crystal; symmetry; system; method; result
tetragonal Sc5Co4Si; P4/mmm; -; SevenNet-l3i5 (machine-learned potential); minimum optical phonon frequency ω_min at the Γ point (imaginary modes negative) 42.87 1/cm
Ni2AgSb; P4/mmm; -; PET-OMat-S (machine-learned potential); minimum optical phonon frequency ω_min at the Γ point (imaginary modes negative) 16.25 1/cm
hexagonal close-packed lutecium; -; -1.5% uniaxial deformation along [11-20]; DFT (PBEsol); minimum optical phonon frequency ω_min at the Γ point (imaginary modes negative) 71.40 1/cm
rhombohedral Ca4CdSn2; R-3m; -; PET-OMat-S (machine-learned potential); minimum optical phonon frequency ω_min at the Γ point (imaginary modes negative) 61.53 1/cm
tetragonal Nb8Tl; I4/mmm; -; PET-OMAD-S (machine-learned potential); minimum optical phonon frequency ω_min at the Γ point (imaginary modes negative) 64.03 1/cm
orthorhombic In3GaP4; Amm2; +2.25% isotropic strain within the (001) plane; r2SCAN meta-GGA; minimum optical phonon frequency ω_min at the Γ point (imaginary modes negative) 56.01 1/cm
NaHSe; Cc; -; PET-OMAD-S (machine-learned potential); minimum optical phonon frequency ω_min at the Γ point (imaginary modes negative) 46.85 1/cm
monoclinic Sc2GeO5; C2/c; +2% uniaxial deformation along [010]; DFT (PBEsol); "minimum optical phonon frequency ω_min at the Γ point (imaginary modes negative) 94.02 1/cm; mean electronic dielectric constant ε∞ 3.994; long-wavelength refractive index n∞ averaged over polarisation directions 1.998"
monoclinic Pt2PdNiSi4; Pm; -; MACE-MPA-0 (machine-learned potential); minimum optical phonon frequency ω_min at the Γ point (imaginary modes negative) 62.67 1/cm
Co5Ni7; C2/m; -; PET-OMat-S (machine-learned potential); minimum optical phonon frequency ω_min at the Γ point (imaginary modes negative) 155.4 1/cm
tetragonal V6Ga2C; I4/mmm; -; PET-MAD-S 1.6 (machine-learned potential); minimum optical phonon frequency ω_min at the Γ point (imaginary modes negative) 108.6 1/cm
trigonal Hg3Zn5S7Se; P3m1; -; PET-MAD-S 1.6 (machine-learned potential); minimum optical phonon frequency ω_min at the Γ point (imaginary modes negative) 16.76 1/cm
hexagonal TlIrS2; P63/mmc; -; HSE06 hybrid DFT; minimum optical phonon frequency ω_min at the Γ point (imaginary modes negative) 24.25 1/cm
Rb2NaBi; P63/mmc; -; DFT (PBEsol); minimum optical phonon frequency ω_min at the Γ point (imaginary modes negative) 28.67 1/cm
tetragonal Co2Ag2Cu3; I4mm; -; EAM (force field); minimum optical phonon frequency ω_min at the Γ point (imaginary modes negative) 60.25 1/cm
tetragonal hafnium silicon selenide; P4/nmm; +2% isotropic strain within the (100) plane; DFT-LDA; minimum optical phonon frequency ω_min at the Γ point (imaginary modes negative) 92.17 1/cm